ωB97X-D3(BJ) predicts that the gas-phase addition of CH3OH to WOF4 to form W(CH3O)(OH)F4 has a q_Hirshfeld(W) in the product of 0.91 e.
ωB97X-D3(BJ) gives the gas-phase oxidative addition W(CO)5 + SiH2Cl2 → WH(SiHCl2)(CO)5 (remark: the bond is only partly broken in the product) a q_Hirshfeld(W) in the product of -0.01 e.
ωB97X-D3(BJ) gives the gas-phase insertion WH2Cp2 + SiH2 → WH(SiH3)Cp2 a q_Hirshfeld(W) in the product of 0.15 e and a q_Hirshfeld(Si) in the product of 0.09 e.
ωB97X-D3(BJ) predicts that the gas-phase oxidative addition WCp2 + CH3OH → WH(CH3O)Cp2 has a q_Hirshfeld(W) in the product of 0.33 e.
ωB97X-D3(BJ) predicts that the gas-phase oxidative addition WCp2 + CH4 → WH(CH3)Cp2 has a q_Hirshfeld(W) in the product of 0.25 e.
ωB97X-D3(BJ) predicts that the gas-phase addition of HI to WOF4 to form W(OH)F4I has a q_Hirshfeld(W) in the product of 0.85 e.